Simulation summary

formula & system & functional & remark & result \\
\hline
Ga-Zn-O in the amorphous phase (Ga:Zn at. ratio 5:1) & Ga atom (bonded to 5 O; to 4 O without the defect; 2.29 Å from the defect) (the lower in coupling of 2 such) at interstitial H (charge -1; as a hydroxyl; nearest metals Ga at 2.3 Å, Ga at 2.3 Å, Zn at 3.0 Å, Ga at 3.0 Å and Ga at 3.1 Å) & LAK on r²SCAN geometries & such values missed their lab check; a learned potential made the glass; the structure isn't a minimum in HSE06; metals trap two of the electrons & ⁷¹Ga quadrupolar coupling constant C_Q -25.8 MHz \\
amorphous In-Ga-Zn oxide (In:Ga:Zn = 1:4:1) & Ga atom (bonded to 4 O at 1.81 to 1.92 Å) (the higher in coupling of 2 such), defect-free, quenched sample 7 & LAK on r²SCAN geometries & such values missed their lab check; a learned potential made the glass & ⁷¹Ga quadrupolar coupling constant C_Q 15.6 MHz \\
amorphous-phase Ga$_2$O$_3$ & Ga atom (bonded to 4 O; 2.66 Å from the defect) at interstitial H (charge -1; as H on metal; nearest metals Ga at 1.6 Å, Ga at 2.0 Å, Ga at 2.7 Å, Ga at 2.9 Å and Ga at 2.9 Å) & HSE06 on r²SCAN geometries & such values missed their lab check; a learned potential made the glass; usually not the lowest form at this charge & ⁷¹Ga quadrupolar coupling constant C_Q 21.4 MHz \\
Ga-Zn-O in the amorphous phase (Ga:Zn at. ratio 2:1) & Ga atom (bonded to 4 O at 1.82 to 1.88 Å) (the 4th highest in coupling of 4 such), sample 3, generated by quenching, no defect introduced & r²SCAN with semicore states & such values missed their lab check; a learned potential made the glass & ⁷¹Ga quadrupolar coupling constant C_Q -15.9 MHz \\
In-Ga-O in the amorphous phase (In:Ga at. ratio 1:5) & Ga atom (bonded to 4 O; 2.89 Å from the defect) at interstitial H (charge -1; as a hydroxyl; nearest metals Ga at 2.5 Å, Ga at 2.5 Å, Ga at 2.6 Å, Ga at 2.6 Å and Ga at 2.9 Å) & DFT-r2SCAN & such values missed their lab check; a learned potential made the glass; metals trap two of the electrons, and in HSE06 such forms are almost never as stable as charge +1; includes a lasting rearrangement of the glass & ⁷¹Ga quadrupolar coupling constant C_Q -28.1 MHz; η (EFG) 0.51 \\
Ga-Zn-O in the amorphous phase (Ga:Zn at. ratio 1:2) & Ga atom (bonded to 4 O; 2.62 Å from the defect) at interstitial H (charge +1; as a hydroxyl; nearest metals Ga at 2.3 Å, Zn at 2.4 Å, Ga at 2.4 Å, Ga at 2.6 Å and Zn at 2.7 Å) & LAK on r²SCAN geometries & such values missed their lab check; a learned potential made the glass & ⁷¹Ga quadrupolar coupling constant C_Q 18.1 MHz \\
Ga-Zn-O in the amorphous phase (Ga:Zn at. ratio 1:1) & Ga atom (neighbours O at 1.85, 1.85 and 1.92 Å; H at 1.54 Å; nearest metal Ga at 3.08 Å; 1.54 Å from the defect) at an O vacancy holding two H (charge 0; as two H on metals; the missing O was bonded to 2 Ga and 1 Zn; nearest metals Ga at 1.7 Å, Ga at 2.9 Å, Ga at 3.1 Å, Zn at 3.6 Å and Ga at 3.7 Å) & HSE06 on r²SCAN geometries & such values missed their lab check; a learned potential made the glass; includes a lasting rearrangement of the glass & ⁷¹Ga quadrupolar coupling constant C_Q -29.4 MHz; η (EFG) 0.69 \\
amorphous In-Ga-Zn oxide (In:Ga:Zn = 3:2:1) & Ga atom (bonded to 4 O; to 5 O without the defect; 2.06 Å from the defect) at an O vacancy (charge +2; the missing O was bonded to 2 In and 1 Ga; nearest metals Ga at 2.1 Å, In at 2.4 Å, In at 2.4 Å, In at 3.5 Å and Ga at 3.7 Å) & LAK on r²SCAN geometries & such values missed their lab check; a learned potential made the glass & ⁷¹Ga quadrupolar coupling constant C_Q 18.2 MHz \\
In-Ga-Zn oxide (amorphous, 1:1:4 metal atomic ratio) & Ga atom (bonded to 4 O; 2.78 Å from the defect) at an O vacancy holding two H (charge +2; as one H on metal and a hydroxyl; the missing O was bonded to 2 In and 2 Zn; nearest metals In at 1.9 Å, Zn at 2.1 Å, Zn at 2.2 Å, Ga at 3.1 Å and In at 3.2 Å) & HSE06 on r²SCAN geometries & such values missed their lab check; a learned potential made the glass & ⁷¹Ga quadrupolar coupling constant C_Q -28.9 MHz \\
In-Ga-Zn oxide (amorphous, 2:3:1 metal atomic ratio) & Ga atom (bonded to 5 O at 1.86 to 1.95 Å), sample 8, generated by quenching, no defect introduced & r²SCAN with semicore states & such values missed their lab check; a learned potential made the glass & ⁷¹Ga quadrupolar coupling constant C_Q 18.2 MHz \\
amorphous In-Ga-Zn oxide (In:Ga:Zn = 1:3:2) & Ga atom (bonded to 5 O; to 4 O without the defect; 2.57 Å from the defect) at interstitial H (charge -1; as a hydroxyl; nearest metals Zn at 2.3 Å, Zn at 2.4 Å, Ga at 2.6 Å, In at 2.6 Å and In at 3.0 Å) & LAK on r²SCAN geometries & such values missed their lab check; a learned potential made the glass; metals trap two of the electrons, and in HSE06 such forms are almost never as stable as charge +1 & ⁷¹Ga quadrupolar coupling constant C_Q 14.4 MHz \\
In-Ga-O in the amorphous phase (In:Ga at. ratio 1:2) & Ga atom (bonded to 5 O at 1.87 to 2.22 Å), sample 3, generated by quenching, no defect introduced & LAK on r²SCAN geometries & such values missed their lab check; a learned potential made the glass & ⁷¹Ga quadrupolar coupling constant C_Q -18.2 MHz \\
Ga-Zn-O in the amorphous phase (Ga:Zn at. ratio 1:5) & Ga atom (bonded to 5 O; to 4 O without the defect; 3.39 Å from the defect) at an O vacancy holding one H (charge +1; as H on metal; the missing O was bonded to 2 Ga and 1 Zn; nearest metals Ga at 1.7 Å, Zn at 2.0 Å, Ga at 2.9 Å, Zn at 3.1 Å and Ga at 3.4 Å) & HSE06 on r²SCAN geometries & such values missed their lab check; a learned potential made the glass & ⁷¹Ga quadrupolar coupling constant C_Q -24.0 MHz \\
In-Ga-Zn oxide (amorphous, 2:1:3 metal atomic ratio) & Ga atom (bonded to 4 O; 1.38 Å from the defect) at an O vacancy (charge +2; the missing O was bonded to 2 Ga and 1 Zn; nearest metals Ga at 1.4 Å, Zn at 2.2 Å, Ga at 2.5 Å, Zn at 2.7 Å and Zn at 2.8 Å) & DFT-r2SCAN & such values missed their lab check; a learned potential made the glass; includes a lasting rearrangement of the glass & ⁷¹Ga quadrupolar coupling constant C_Q 10.0 MHz; η (EFG) 0.26 \\